Calculated properties

Crystal  Symmetry  Case  Theory  Remark  Result  measured
In3Au  -  thin (100)-oriented layer, approximately 10 Å thick, with Cu on the outermost In sites  PBEsol  doubtful: the cells may differ in a second way, such as a distortion that only some of them made, so their differences needn't come from the stated change  work function φ 4.39 eV  -
tetragonal Al4Co  I4/mmm, #139  neutral C interstitial (C_i), Co-rich environment, 25 atoms per supercell  AM05  doubtful: it includes the strain energy of another functional's geometry  E_form 1.13 eV  -
tetragonal ZnBaGe3  I4mm, #107  (100) facet, 7.1 Å thin film  EV93  -  work function φ 2.99 eV  -
cubic NbCoSr2O6  Fm-3m, #225  As-for-O substitution (AsO), 1 of 24 replaced  DD-RSH-CAM  -  calculated highest occupied to lowest unoccupied eigenvalue gap 2.071 eV; total spin magnetic moment of the cell 13 μ_B; maximum spin magnetic moment on a single atom 3.459 μ_B  -
tetragonal Sn4Au3Ba2As  P-4m2, #115  -  LDA  -  DOS within ~0.4 eV of EF 0.405 states/eV per atom  -
tetragonal Ga3CuGd  I4mm, #107  (100) facet, 6.1 Å thin film  PBEsol  -  DOS within ~0.2 eV of EF 0.621 states/eV per atom; spin polarization around the Fermi energy -6.56 %; maximum spin magnetic moment on a single atom 6.997 μ_B  -
rock-salt barium monotelluride  Fm-3m, #225  -  HSE06  -  longitudinal wave velocity of the polycrystalline aggregate 3.269 km s⁻¹; polycrystalline shear wave velocity 1.873 km s⁻¹; θD from elastic constants 175.9 K  -
columbite-type stannic oxide  -  Pd-for-Sn substitution (PdSn), 1 of 8 replaced  r2SCAN  -  energy of substitution 4.60 eV  -
post-titanite CaGe2O5  -  Sn-for-Ca substitution (SnCa), 1 of 4 replaced  r2SCAN  -  calculated highest occupied to lowest unoccupied eigenvalue gap 1.190 eV  -
monoclinic PdPtSe4  C2/m, #12  -  OFR2  doubtful: it includes the strain energy of another functional's geometry  ΔHf -0.37 eV atom⁻¹  -
hexagonal CuBa2LiP2  P-6m2, #187  -  HSE06  -  CBM effective mass 0.58 m₀  -
tetragonal GaMnGe  P4/nmm, #129  -  r2SCAN  -  DOS within ~0.4 eV of EF 0.442 states/eV per atom; spin polarization around the Fermi energy -23.86 %; maximum spin magnetic moment on a single atom 3.422 μ_B  ordered moment = 1.66 μB (Cu2Sb type, for Mn, M(I) site)
UNi2As2  P4/nmm  -  PBEsol+SOC  -  DOS within ~0.2 eV of EF 1.473 states/eV per atom; maximum spin magnetic moment on a single atom 1.613 μ_B; maximum absolute site-resolved orbital moment m_orb 2.520 μ_B  -
orthorhombic AgPdPtMg  Pmmm, #47  neutral Pd-on-Pt antisite defect (PdPt), 32-atom cell, chemical potentials of the pure elements  r2SCAN  -  E_form 0.10 eV  -
LiZrAu4  F-43m  -  PBEsol  -  DOS within ~0.4 eV of EF 0.607 states/eV per atom  -
tetragonal Ir3Sc2Y  P4/mmm, #123  (110) facet, 6.8 Å thin film  r2SCAN  -  work function φ 4.11 eV  -
orthorhombic Bi3PtBa  Pmn2_1, #31  (010) facet, 6.5 Å thin film  r2SCAN  -  work function φ 3.28 eV  -
hexagonal Al2CaSi2  P6_3/mmc, #194  neutral Al self-interstitial (Al_i), 30-atom cell, chemical potentials of the pure elements  PET-OMAD-S (machine-learned potential)  -  E_form 1.04 eV  -
ε-FeSi  P213  Bi substituting for Si, 1 in 16  PBEsol  -  a-axis lattice constant 4.462 Å; ⟨dNN⟩ (dopant site, 13-fold coordination) 2.670 Å; change in average atomic volume 4.027 %  -
InBiTe  Pnma  (010) surface, 8.9 Å film  HSE06  -  calculated VBM–CBM gap 0.53 eV  -
orthorhombic Rh3Ni3MnTa  Amm2, #38  -  AM05  doubtful: it includes the strain energy of another functional's geometry  ΔHf -0.27 eV atom⁻¹  -
Cs2PbCl2At2  I4/mmm  (100) surface, 14.1 Å film  HSE06  -  mean distance to the closest neighbouring atom 3.185 Å; distance between the top and bottom atomic planes of the slab 11.53 Å; minimum distance between any two atoms 2.736 Å  -
orthorhombic NbTi3  Amm2, #38  (010) facet, 9.5 Å thin film  SevenNet-l3i5 (machine-learned potential)  doubtful  specific surface energy 1.50 J m-2  -
V3W5  P4/mmm  (110) surface, 10.9 Å film  HSE06  -  work function φ 4.99 eV  -